At the Boltzmann transport at a constant relaxation time (r2SCAN's bands fitted to HSE06's, with spin-orbit coupling) level, GeTe<sub>3</sub>Tl<sub>3</sub> (R-3) (temperature: 600, bands: hse06, doping: 19) shows a CRTA Seebeck coefficient α at 600 K for 10¹⁹ cm⁻³ electron doping of -432 μV/K, an electron conductivity effective mass at 600 K and a carrier concentration of 10¹⁹ cm⁻³ of 0.60 m_0, a Fermi surface complexity factor at an electron concentration of 10¹⁹ cm⁻³ and 600 K of 3.7, a doping-optimized n-type power factor at 600 K for a 10 fs scattering time of 28.8 μW/(cm K²), a maximum n-type power factor along the best axis at 600 K (τ = 10 fs) of 33.5 μW/(cm K²) and an n-type power factor anisotropy at 600 K (best-axis peak over worst-axis value at the same doping) of 1.7. According to Boltzmann transport at a constant relaxation time (r2SCAN's bands fitted to HSE06's, with spin-orbit coupling), INbTe<sub>3</sub> (C2/c) (temperature: 600, bands: hse06, doping: 19) has a CRTA Seebeck coefficient α at 600 K for 10¹⁹ cm⁻³ electron doping of -452 μV/K, an electron conductivity effective mass at 600 K and a carrier concentration of 10¹⁹ cm⁻³ of 1.36 m_0, a Fermi surface complexity factor at an electron concentration of 10¹⁹ cm⁻³ and 600 K of 1.4, a doping-optimized n-type power factor at 600 K for a 10 fs scattering time of 15.0 μW/(cm K²), a maximum n-type power factor along the best axis at 600 K (τ = 10 fs) of 34.9 μW/(cm K²) and an n-type power factor anisotropy at 600 K (best-axis peak over worst-axis value at the same doping) of 6.9. At the Boltzmann transport at a constant relaxation time (r2SCAN's bands fitted to HSE06's, with spin-orbit coupling) level, palladium(II) bromide (Pnnm) (temperature: 600, bands: hse06, doping: 19) shows a CRTA Seebeck coefficient α at 600 K for 10¹⁹ cm⁻³ electron doping of -619 μV/K, an electron conductivity effective mass at 600 K and a carrier concentration of 10¹⁹ cm⁻³ of 1.49 m_0, a Fermi surface complexity factor at an electron concentration of 10¹⁹ cm⁻³ and 600 K of 8.4, a doping-optimized n-type power factor at 600 K for a 10 fs scattering time of 91.1 μW/(cm K²), a maximum n-type power factor along the best axis at 600 K (τ = 10 fs) of 265.2 μW/(cm K²) and an n-type power factor anisotropy at 600 K (best-axis peak over worst-axis value at the same doping) of 73.2. At the Boltzmann transport at a constant relaxation time (r2SCAN's bands fitted to HSE06's, with spin-orbit coupling) level, AuInSn<sub>2</sub>Te<sub>8</sub>Zn<sub>2</sub> (P-4) (temperature: 600, bands: hse06, doping: 19) shows a CRTA Seebeck coefficient α at 600 K for 10¹⁹ cm⁻³ electron doping of -376 μV/K, an electron conductivity effective mass at 600 K and a carrier concentration of 10¹⁹ cm⁻³ of 0.46 m_0, a Fermi surface complexity factor at an electron concentration of 10¹⁹ cm⁻³ and 600 K of 2.9, a doping-optimized n-type power factor at 600 K for a 10 fs scattering time of 23.6 μW/(cm K²), a maximum n-type power factor along the best axis at 600 K (τ = 10 fs) of 34.8 μW/(cm K²) and an n-type power factor anisotropy at 600 K (best-axis peak over worst-axis value at the same doping) of 16.6.